Computed values

r2SCAN0 predicts that B2NP in Pmn21 (-2.25% uniaxial strain along [010]) has a calculated Eg of 2.2 eV.
HSE06 predicts that LaAuSn in P6_3mc (under biaxial strain of +2% in the (0001) plane) has a calculated Eg of 0.0 eV.
HSE06 gives Ru5PdSi4 in P4/mmm (keeping the Ru5GeSi4 lattice) a calculated Eg of 0.0 eV.
r²SCAN gives Hf2ZrC2N in I4mm a calculated Eg of 0.0 eV.
HSE03 predicts that TiHf2CN2 in I4mm has a calculated Eg of 0.0 eV.
HSE06 predicts that KNaCa2Br6 in R3 has a calculated Eg of 5.7 eV.
PBEsol+SOC gives Cu8Ag in I4/mmm a calculated Eg of 0.0 eV.
HSE06 gives ScGaAl2N4 in Cmmm (uniaxial [100] strain of -1.2%) a calculated Eg of 3.5 eV.
LAK predicts that ordered MgS0.8Te0.2 in I-4m2 (under biaxial strain of +0.75% in the (001) plane) has a calculated Eg of 2.6 eV.
HSE06 gives BaLaMg2 in P4/mmm a calculated Eg of 0.0 eV.
mTASK predicts that Sr2AuAs in Fm-3m has a calculated Eg of 1.4 eV.
HSE06 predicts that Nb2FePtSn2 in I-42d (-3% biaxial strain in the (100) plane) has a calculated Eg of 0.9 eV.
HSE06 gives RbCdIrBr4Cl2 in C2 (under biaxial strain of +1.2% in the (100) plane) a calculated Eg of 3.3 eV.
HSE06 gives BZO in I4/mcm a calculated Eg of 4.8 eV. Measurements on BaZrO3 (cubic perovskite, Pm-3m) find a band gap of 5.3 eV.
WC predicts that RbKNaP in F-43m has a calculated Eg of 0.9 eV.
r²SCAN predicts that Hf2TiSiO8 in I-4m2 (external pressure of 3 GPa) has a calculated Eg of 4.3 eV.